First-principles data

At the hybrid DFT (HSE06) level, pyrochlore Sc2Si2O7 in Fd-3m (at 8 GPa) shows a computed bandgap of 5.81 eV.
According to hybrid DFT (HSE06), monoclinic SrCaIn2Sn8 in C2/m, #12 has a computed bandgap of 0.00 eV.
According to DD-PBE0, cubic LiZrPtGa in F-43m, #216 (under biaxial strain of +4.5% in the (001) plane, other dimensions fixed) has a computed bandgap of 1.31 eV.
At the DFT (r2SCAN) level, GaAl2As3 in I-4m2 (-1.2% biaxial strain in the (110) plane) shows a computed bandgap of 1.68 eV.
At the LDA (VWN) level, cubic YScZnAg in F-43m, #216 shows a computed bandgap of 0.00 eV.
At the hybrid DFT (HSE06) level, cubic InB3N4 in P-43m, #215 (at 3 GPa) shows a computed bandgap of 4.66 eV.
At the r²SCAN+rVV10 level, trigonal HfPt3S8 in P-3m1, #164 shows a computed bandgap of 0.57 eV.
At the hybrid DFT (HSE06) level, triclinic ordered AgTe0.25S1.75 in P1, #1 (biaxially strained by +1.2% in the (001) plane) shows a computed bandgap of 2.30 eV.